crystal; symmetry; theory; volume per atom [Å³/atom]
La2SiTe; P63/mmc; r²SCAN+rVV10; 33